DFT results

crystal & case & functional & remark & log₁₀ of the net reaction rate per surface site (s⁻¹) at 150 °C, side reactions ignored & log₁₀ of the net reaction rate per surface site (s⁻¹) at 250 °C, side reactions ignored & log₁₀ of the net reaction rate per surface site (s⁻¹) at 350 °C, side reactions ignored \\
\hline
amorphous SiO$_2$ film surface with an areal OH density of 4.1/nm² & reaction O-H* + Ru(tmm)(CO)3 → O-Ru(CO)3(tmm·H)* (Ru(tmm)(CO)3 = tricarbonyl(trimethylenemethane)ruthenium) at a full inhibitor layer of tris(dimethylamino)(methyl)silane (bound by SiMe(NMe2)3 + H* → SiC5H15N2* + C2H7N; 1.4 per nm²), less one molecule per cell,, cell footprint 1.45 nm², gas pressure set to 10 Pa & transition-state theory on r2SCAN+rVV10 & not checked against measurements; one patch of a glass that a learned potential made; the product can fall back, so it assumes a further step that takes 1 s; the slab has a lower form; with estimated vibrations & -4.7 & -4.1 & -5.1 \\